DFT results

monolayer MoSSe stacked on monolayer PbBi<sub>2</sub>Te<sub>4</sub> was studied in r2SCAN+rVV10 with HSE06 band edges (remark: this method failed a lab check: barrier for holes), where its E<sub>v</sub>(PbBi<sub>2</sub>Te<sub>4</sub>) - E<sub>v</sub>(MoSSe) equals -0.00124 eV.

monolayer platinum ditelluride stacked on monolayer In2Se3-tet was studied in r2SCAN+rVV10 with HSE06 band edges (remark: this method failed a lab check: barrier for holes), where its E<sub>v</sub>(In<sub>2</sub>Se<sub>3</sub>-tet) - E<sub>v</sub>(PtTe<sub>2</sub>) equals -0.902 eV.

Within r2SCAN+rVV10 with HSE06 band edges, monolayer platinum ditelluride stacked on monolayer platinum diselenide (remark: this method failed a lab check: barrier for holes) is found to have an E<sub>v</sub>(PtSe<sub>2</sub>) - E<sub>v</sub>(PtTe<sub>2</sub>) of -1.12 eV.

WSeTe on MoS2 was studied in r2SCAN+rVV10 with HSE06 band edges (remark: this method failed a lab check: barrier for holes), where its E<sub>v</sub>(MoS<sub>2</sub>) - E<sub>v</sub>(WSeTe) equals -1.50 eV.